Calculated properties

KMg(NH)(NH2) (Pnma) by DFT (r2SCAN) -> hole Frohlich coupling 9.10
barium pyroborate (P-1) by DFT (r2SCAN) -> hole Frohlich coupling 9.28
Ag2ZnF4 (Pbam) by DFT (r2SCAN) -> hole Frohlich coupling 9.94
W3Te4Se2 (P-6m2) by r²SCAN+rVV10 and r²SCAN -> hole Frohlich coupling 0.053, hole polaron binding 1.4 meV, hole polaron mass 0.68 m_e